Crystal; Case; Functional; Remark; ⁶⁷Zn quadrupole coupling C_Q (eQV_zz/h) [MHz]; EFG tensor asymmetry
underdense amorphous InGaZnO4 of density 5.53 g/cm³; "Zn atom (bonded to 4 O; 3.46 Å from the defect) at an O vacancy holding one H (charge +1; as H on metal; the missing O was bonded to 2 In and 1 Zn; nearest metals In at 1.9 Å, In at 2.0 Å, In at 3.2 Å, Zn at 3.4 Å and In at 3.4 Å)"; r2SCAN; "such values missed their lab check; a learned potential made the glass; includes a lasting rearrangement of the glass"; -32.1; 0.87